Simulation summary

| Crystal | Functional | Remark | Result |
|---|---|---|---|
| Mg2NF (101) (I4_1/amd)/zinc oxide (10-10) (P6_3mc) stack | r²SCAN+rVV10 | - | work of separation 1.77 J m⁻²; d_min (film–substrate) 1.94 angstrom; interface dipole potential -2.01 eV |
| magnesium oxide (100) (Fm-3m)/antimony selenide (101) (Pnma) stack | r²SCAN+rVV10 | - | work of separation 0.252 J m⁻²; d_min (film–substrate) 2.93 angstrom; interface dipole potential 0.00575 eV |
| I4/mmm Cs2HgO2(101) on P42/mnm MgF2(100), fit 2 | r²SCAN+rVV10 | - | work of separation 0.127 J m⁻²; d_min (film–substrate) 3.14 angstrom; interface dipole potential -0.149 eV |
| neodymium metaborate (10-1) (C2/c)/silicon (110) (Fd-3m) stack, coincidence cell 2 | r²SCAN+rVV10 | - | work of separation 0.582 J m⁻²; d_min (film–substrate) 1.84 angstrom; interface dipole potential -1.01 eV |
| strontium dialuminate (001) (C2/c)/CdZnTe2 (100) (P-4m2) [zincblende (110)] stack | r²SCAN+rVV10 | - | work of separation 0.775 J m⁻²; d_min (film–substrate) 2.19 angstrom; interface dipole potential -0.333 eV |
| R-3m NaYS2(0001) on Cmcm Ta3N5(001) | r²SCAN+rVV10 | - | work of separation 1.01 J m⁻²; d_min (film–substrate) 2.27 angstrom; interface dipole potential -2.54 eV |
| indium germanate (110) (C2/m)/MgPdF6 (11-20) (R-3) stack, coincidence cell 2 | r²SCAN+rVV10 | - | work of separation 0.771 J m⁻²; d_min (film–substrate) 1.98 angstrom; interface dipole potential -0.0752 eV |
| nickel monoaluminide (111) (Pm-3m)/chromium germanium telluride (0001) (R-3) stack | r²SCAN+rVV10 | this method failed a lab check: work of separation | work of separation 1.45 J m⁻² |